Calculated properties

With r2SCAN ΔSCF on r2SCAN+rVV10 geometries, we obtain for a surface Co atom (bonded to 9 Co, and to C and Mo of the adsorbate; 0.1 Å above the adsorbate-free surface's top heavy atom; one of 3 alike) beside the adsorbed product of the step Mo(CO)6 → Mo(CO)5* + CO* on bare Co(0001) slab (at a coverage of 1.19/nm²) (remark: its lab check passed, but had no case like this; its calibration, in a metal, may not carry over; the product may have lower forms; about the mean of a spin-split line) an EB(Co 2p3/2) (EF = 0, calibrated to one experimental line) of 778.35 eV.
With HSE06 on r2SCAN geometries, we obtain for an O atom (of a hydroxyl; neighbours Ga at 1.96 Å (which has 5 O), In at 2.21 Å (5 O), In at 2.46 Å (6 O); H at 0.974 Å; 0.97 Å from the defect) at an O vacancy holding two H (charge +2; as one H on metal and a hydroxyl; the missing O was bonded to 2 In and 2 Ga; nearest metals Ga at 1.7 Å, In at 2.3 Å, In at 2.4 Å, Ga at 2.6 Å and In at 3.5 Å) in non-crystalline In–Ga–Zn oxide with [In]:[Ga]:[Zn] = 3:2:1 (remark: such values missed their lab check; a learned potential made the glass; the sign means little, as η is near 1) a NQCC C_Q for ¹⁷O of -5.94 MHz and an electric field gradient asymmetry parameter of 0.91.
With PBEsol ΔSCF on r2SCAN geometries, we obtain for substitutional Be on the Ga site adjacent to substitutional Si on the In site (Be_Ga–Si_In) in CuAu-I ordered In0.5Ga0.5As (In and Ga in alternate (001) planes (the real alloy is mostly random), charge 0, atom: Be with 4 As at 2.29 to 2.41 Å, part of the defect) (remark: such values missed their lab check, which had only other elements; one k-point can split like atoms by about 0.3 eV) a Be 1s XPS chemical shift vs. Be on the Ga site (q = -1) of 0.31 eV.
With r2SCAN, we obtain for an O atom (bonded to 1 In, 1 Ga and 1 Zn; to 1 In, 1 Ga and 2 Zn without the defect; 2.80 Å from the defect) at interstitial H (charge +1; as a hydroxyl; nearest metals Ga at 2.4 Å, Zn at 2.4 Å, Ga at 2.9 Å, Zn at 3.0 Å and In at 3.3 Å) in non-crystalline In–Ga–Zn oxide with [In]:[Ga]:[Zn] = 2:1:2 (remark: such values missed their lab check; a learned potential made the glass; the sign means little, as η is near 1) a NQCC C_Q for ¹⁷O of 4.56 MHz and an electric field gradient asymmetry parameter of 0.94.
Calculations on wz-GaN:Zn,Si with 16.7% Zn and 16.7% Si as percentages of all cation sites (0% biaxially strained (0001) film, disorder represented by a single Ga32Zn8Si8N48 SQS, concerted polarization flip through the flat-layered hexagonal structure) with r2SCAN+rVV10 (remark: this method missed its lab check; real films switch at far lower fields) yield a forward intrinsic coercive field (maximum-slope estimate from the switching path) of 46.0 MV/cm and an intrinsic coercive field from the maximum slope of the switching path, backward of 46.8 MV/cm.
With LC-ωPBE-D3(BJ)/SMD//B3LYP-D4 with no outer waters, we obtain for the aqueous conversion of [Bi(C2H3N3)2(H2O)6]³⁺ (square antiprismatic, singlet, ligand bound by 2 ring N, protonated at ring N ×2) to [Bi(C2H3N3)2(H2O)7]³⁺ (capped square antiprismatic, singlet, ligand bound by 2 ring N, protonated at ring N ×2) (balanced by liquid water; ligand, in any protonation state: 1,2,4-triazole) (remark: not checked against measurements) a standard-state Gibbs free energy change (25 °C) of 12.6 kJ/mol.
With r2SCAN ΔSCF on r2SCAN+rVV10 geometries, we obtain for an F atom (bonded to C; one of 3 alike) of intact adsorbed CF3COOH on fluorinated monoclinic HfO2(-111), with 18.3 F per nm² (coverage 0.76 per nm²) (remark: not checked against measurements; the surface is metastable, as it has a lower form; a bond of the surface opens) a F 1s binding energy shift relative to F bonded to C in gas-phase CF3COOH of -0.08 eV, a F 1s binding-energy shift excluding final-state relaxation, relative to F bound to C in gaseous CF3COOH of 0.75 eV and a final-state effect on the F 1s core-electron binding energy shift from F bonded to C in gaseous CF3COOH of -0.83 eV.
Calculations on the gas-phase ion-pair formation e⁻ + VHEt3 → VHEt2⁺ (rearranged) + C2H5⁻ + e⁻ with r2SCAN-D4//ωB97X-D3(BJ) (remark: not checked against measurements; a ground state's spin is unsure) yield a thermodynamic threshold energy at 0 K of 8.97 eV.
With r2SCAN+rVV10, we obtain for the etch step (*O)3SiF + HF(g) → (*O)2SiF2 + *OH (HF breaking the Si-O back bond, with a neighbouring group of the surface as the proton's relay) on α-cristobalite SiO2(101) with 4.9 NH2 per nm² (1.63 nm² cell) (remark: this method missed its lab check on barriers; the surface is metastable, as it has a lower form) an activation energy Ea with respect to the adsorbed reactant state of 1.11 eV, an energy of the transition state with respect to the infinitely separated reactants of 0.43 eV and an activation energy of the reverse reaction of 0.83 eV.
With r2SCAN, we obtain for AlMo3 in #223 (Cr3Si structure, sheared on the (011) plane in the [100] direction, all other stresses zero) an E_strain at shear strain γ = 21% of 217.0 meV/atom, an E_strain at shear strain γ = 24.5% of 287.7 meV/atom, an E_strain at shear strain γ = 28% of 363.8 meV/atom, an E_strain at shear strain γ = 31.5% of 443.0 meV/atom and an E_strain at shear strain γ = 35% of 521.4 meV/atom.
Calculations on the cleavage of the Ga–P bond by HBr in water for the Ga(OH)2(H2O)-PH2 cluster model of GaP (3 extra explicit H2O, [preassociated etchant] = 1 M, via initial coordination of the entering group to the metal) with r2SCAN-D4/SMD//B3LYP-D4 (remark: this method missed its lab check; the vibrations don't confirm a saddle; includes the metal's uptake of water; the metal may hold too few waters) yield a ΔG of TS1 for Ga-Br bond formation at 25 °C with respect to the separate reactants of -17.2 kJ/mol.
Calculations on CF4* → CF3* + F* on Ir(100) with optB88-vdW//rev-vdW-DF2 (remark: not checked against measurements) yield a reaction energy E_rxn, non-interacting separate adsorbates of -0.49 eV.
With TASK on r2SCAN+rVV10 geometries, we obtain for the Rh(001)/Pca2_1-Hf0.5Zr0.5O2(001)/Rh(001) junction in short circuit (tFE = 8 cation layers, ordered alloy, Rh (FCC) strained to match the FE, single domain, abrupt metal/FE interfaces, P = 0 for cubic fluorite) (remark: not checked against measurements; the electrode is strained by up to 6.2%; an electrode reconstructed) an electric field in the film perpendicular to the interfaces (positive in the polarisation direction) of 4.1 MV/cm.
Calculations on the gas-phase reaction SiCl(CH3)2(OH) + H2O → SiCl(CH3)(OH)2 + CH4 with PW6B95-D3(BJ)//ωB97X-D3(BJ) yield a ΔrH(298 K) of -112.0 kJ/mol.
Calculations on an O atom (bonded to 3 In; 2.66 Å from the defect) at an O vacancy (charge 0; the missing O was bonded to 3 In and 1 Zn; nearest metals In at 2.1 Å, In at 2.1 Å, Zn at 2.6 Å, In at 2.9 Å and Zn at 3.7 Å) in non-crystalline In–Ga–Zn oxide with [In]:[Ga]:[Zn] = 10:1:1 with HSE06 on r2SCAN geometries (remark: such values missed their lab check; a learned potential made the glass) yield a NQCC C_Q for ¹⁷O of 5.05 MHz.
With B3LYP-D4/C-PCM with no outer waters, we obtain for [Mn(C2H5O7P2)(OH)(H2O)3]⁻(aq) (octahedral, quintet, ligand bound by 2 phosphoryl O, protonated at alcohol O and phosphoryl O; ligand, in any protonation state: 1-hydroxyethane-1,1-diphosphonate) an internuclear distance between the most positively charged H and the O bonded to it of 0.972 angstrom, a zero-point vibrational energy (ZPVE) of 484.7 kJ/mol and a coordination number of Mn of 6.
Calculations on an S atom (bonded to 2 H, and to Ti of the surface; donating 2 H bonds to O) of intact adsorbed H2S on clean anatase-TiO2(101) slab (at a coverage of 0.86/nm²) with PBEsol ΔSCF on r2SCAN+rVV10 geometries (remark: not checked against measurements) yield a S 2p3/2 XPS peak shift in binding energy, referenced to S with 2 bonded H neighbours in H2S vapour of -1.02 eV.
With PBEsol at r2SCAN's lattice, we obtain for Al on Si's site next to interstitial C in 4H-SiC in P63mc (4H polytype, charge +3, Cs symmetry, local vibrational mode: the 3rd highest of 7 found about its light atoms) (remark: further local modes may be missing; may lie within the host's longitudinal optical band) a harmonic frequency of 966 cm-1.
Calculations on the Sb vacancy at the Sb core of the 30° Shockley partial in aluminium antimonide in #216 (Burgers vector 1/6⟨112⟩, line along ⟨110⟩, glide plane (111), core structure: glide set, with its core atoms paired along the line, one defect per 17.5 Å of line) with r2SCAN (remark: this method missed its lab check in Si) yield an Eb to the dislocation (q = 0, Eb > 0 attractive) of 1.41 eV.
With r2SCAN, we obtain for a dangling bond on Si back-bonded to one Ge, one O and one Si near the interface between SiO2 and Si0.5Ge0.5(001) strained to the Si lattice (0.7 Å into the Si0.5Ge0.5 from interface 2, total charge 0, reaction: Si-H + HF → Si-F + H2) (remark: one path at one site in one model; not checked against measurements) an Ea,fwd of 1.20 eV.
With r2SCAN+rVV10, we obtain for the etch step (*Ge)2(*GeH)GeBr + HF(g) → (*Ge)2GeBrF + *GeH2 (HF breaking the Ge-Ge dimer bond) on Ge(100)-(2×1), with one H on each dimer atom (1.28 nm² cell) a Δμ⊥ per cell (initial surface → TS, outward positive) of -0.02 e Å, a charge q on the reacting F at the TS geometry by Hirshfeld partitioning of -0.15 e, a charge q on the reacting H at the TS geometry by Hirshfeld partitioning of 0.07 e and a dipole change Δμ per cell along the outward surface normal (adsorbed-product state minus starting surface) of -0.02 e Å.
With r2SCAN, we obtain for substitutional F on the O site adjacent to an interstitial H atom (F_O–H_i) in alpha-tin(II) oxide in #129 (charge +2, C1 symmetry, atom: the defect's F, with 4 Sn, 4 O and 1 H as neighbours) a maximum eigenvalue of the atom's 3×3 on-site Hessian block (all other atoms frozen) of 7.46 eV/Å², a middle eigenvalue of the on-site force-constant matrix with all other atoms held fixed of 3.51 eV/Å² and a minimum principal value of the onsite force-constant tensor Φii (all other atoms clamped) of 1.58 eV/Å².
With LC-ωPBE-D3(BJ)/SMD//B3LYP-D4, we obtain for the aqueous cleavage of the Si-N bond of Si(OH)2F-NHSiH3 (a cluster model of silicon nitride) by HF with HCl (3 further explicit waters, etchant at 1 mol/L, its parts already together, associative path) (remark: this method missed its lab check; ωB97M-V's Si-N barriers are far below those from measured etch rates) an effective activation Gibbs energy at 25 °C (maximum rise above the lowest preceding minimum, reactants included) of 34.1 kJ/mol and a log₁₀(k_TST/s⁻¹) per bond (25 °C, [preassociated etchant] = 1 M) of 6.8.
With r2SCAN, we obtain for an O atom (bonded to 3 In and 1 Ga; 3.03 Å from the defect) at an O vacancy (charge 0; the missing O was bonded to 4 In; nearest metals In at 1.7 Å, In at 2.3 Å, In at 2.6 Å, In at 2.7 Å and Ga at 2.9 Å) in amorphous InGaO_x (In/Ga = 3/1) (remark: such values missed their lab check; a learned potential made the glass; it may ionize in a larger cell) a NQCC C_Q for ¹⁷O of 1.83 MHz and an electric field gradient asymmetry parameter of 0.49.